ωB97M-V//r2SCAN+rVV10 run on fluorinated anatase TiO2(101), with 10.3 F per nm², reaction Ti* + 4 F* + 4 SiI4(g) → Ti vacancy + TiI4(g) + 4 SiFI3(g) at a top Ti atom (originally bonded to 4 O and 2 F), 1.16 nm² cell (remark: r2SCAN+rVV10 missed its lab check on which materials etch) finished: energy change of the overall reaction per etched atom = 2.76 eV
ωB97M-V//r2SCAN+rVV10 run on MgF2(110) slab, reaction Mg* + 2 F* + 2 Zn(C2H5)2(g) → Mg vacancy + Mg(C2H5)2(g) + 2 ZnF(C2H5)(g) at a top Mg atom (originally bonded to 5 F), 1.58 nm² supercell (remark: r2SCAN+rVV10 missed its lab check on which materials etch) finished: energy change of the overall reaction per etched atom = 7.90 eV
r2SCAN+rVV10 run on Ni(111) with an adatom, reaction Ni* + 2 CO(g) → Ni(CO)2(g) at the added Ni atom (originally bonded to 3 Ni), 1.30 nm² cell (remark: not checked against measurements) finished: energy change of the overall reaction per etched atom = -0.96 eV
rev-vdW-DF2//r2SCAN+rVV10 run on fluorinated α-Al2O3(0001), with 10.2 F per nm², reaction Al* + 3 F* + CF3COOH(g) → Al vacancy + AlF2(CF3COO)(g) + HF(g) at a top Al atom (originally bonded to 3 F and 3 O), in a rebuilt form of the surface, 1.37 nm² cell (remark: r2SCAN+rVV10 missed its lab check on which materials etch; the surface has many rebuilt forms, and lower ones may exist) finished: energy change of the overall reaction per etched atom = 3.92 eV
ωB97M-V//r2SCAN+rVV10 run on bulk FeF3 crystal (R-3c), etch reaction FeF3(s) + 2 HCl(g) → FeFCl2(g) + 2 HF(g) (remark: only r2SCAN+rVV10 has a lab check's verdict) finished: energy change of the overall reaction per etched atom = 2.41 eV
HSE06-D3(BJ)//r2SCAN+rVV10 run on CaF2(111), reaction Ca* + 2 F* + C2H6(g) → Ca vacancy + CaF(C2H5)(g) + HF(g) at a top Ca atom (originally bonded to 7 F), 1.52 nm² cell (remark: r2SCAN+rVV10 missed its lab check on which materials etch) finished: energy change of the overall reaction per etched atom = 9.27 eV
RPBE//r2SCAN+rVV10 run on CdF2(111) slab, reaction Cd* + 2 F* + HBr(g) → Cd vacancy + CdFBr(g) + HF(g) at a top Cd atom (originally bonded to 7 F), 1.50 nm² supercell (remark: r2SCAN+rVV10 missed its lab check on which materials etch) finished: energy change of the overall reaction per etched atom = 1.40 eV
HSE06-D3(BJ)//r2SCAN+rVV10 run on bulk SnF4 crystal (I4/mmm), etch reaction SnF4(s) + 3 H2O(g) → SnF(OH)3(g) + 3 HF(g) (remark: only r2SCAN+rVV10 has a lab check's verdict) finished: energy change of the overall reaction per etched atom = 2.42 eV